Mg3Ge9B36C (No. 160) | HSEsol | computed minimum direct energy gap 1.67 eV | density 3.82 g/cc | E_compound − E_competing phases 22 meV atom⁻¹
ScSe3 (No. 63) | rev-vdW-DF2 | formation energy per atom -1.06 eV atom⁻¹
MgSnN2 (Pna21), (120) surface | r²SCAN+rVV10 | ionization potential 4.72 eV
Sr2BiScO6 (No. 14) | Boltzmann equation in the hybrid HSE06 | relative coherence contribution to the lattice thermal conductivity at 300 K (BTE, HSE06) 11.46 % | HSE06 Boltzmann-transport lattice thermal conductivity anisotropy (highest/lowest direction) at 300 K 1.09 | lowest principal lattice thermal conductivity κ_lat at T = 300 K with the HSE06 hybrid functional 3.59 W/(m K) | average fractional linewidth Γ/ω at T = 300 K from the HSE06 phonon BTE 2.84 % | direction-averaged lattice thermal conductivity κ_lat at 300 K from the HSE06 phonon BTE 3.75 W/(m K)
NaNi2IO6 (R-3) | r²SCAN+U | magnetization M 0.00 μB per atom
PTeSe3 (No. 160) | r²SCAN+rVV10 | formation energy per atom 0.18 eV atom⁻¹
GaTi8N4 (310) (No. 87) | r2SCAN | WF 3.78 eV
CaBe2Ge2-type PrNi2As2 (101), non-spin-polarized | r2SCAN | WF 3.09 eV